Calculated properties

At the PBE level, MgZn3Cd2O6 [Cm, no. 8] (+2% biaxial strain in the (100) plane) shows a directionally averaged hole effective mass (harmonic mean) of 0.408 m_e, an energy relative to the unstrained structure of 4.405 meV per atom and a mean in-plane normal stress in the tension-positive convention of 2.670 GPa. According to PBEsol, wurtzite CdTe [P6_3mc, no. 186] has a ρ of 5.808 g cm⁻³, a mean NN distance of 2.813 angstrom, a unit-cell parameter a of 4.589 angstrom, a unit cell dimension c of 7.526 angstrom and an average of the 4 shortest interatomic distances from the Te site of 2.814 angstrom. In the lab, CdTe (P63mc) shows a density of 5.9 g/cm³ (wurtzite, 300 K) and a = 4.572 Å (wurtzite). At the PBEsol level, Ba3NP [Pm-3m, no. 221] (on the lattice of Sr3NP) shows a lowest optical phonon frequency at Γ (imaginary shown as negative) of -441.1 cm^-1. At the PET-OMAD-S (machine-learned potential) level, W2CrO9 [P-3m1] shows a V/N of 13 A^3/atom. According to PET-OMat-S (machine-learned potential), a sheet of SbI3 (-1.6% biaxial strain in its plane) has an energy relative to the unstrained structure of 1.594 meV per atom and a mean in-plane 2D stress (positive = tensile) of -0.257 N/m. According to PBE0@PBE, Sb2S3 [C2/m, no. 12] (-3% uniaxial strain along [100]) has a theoretical energy gap of 1.9 eV. As measured, unstrained Sb2S3 (orthorhombic, Pnma) has a band gap of 1.7 eV (300 K). At the LAK level, W2IrAg [Pmm2, no. 25] (at 12 GPa) shows a theoretical energy gap of 0.0 eV. At the r2SCAN level, stannite-type Cu2FeSnSe4 shows a V/N of 23 A^3/atom.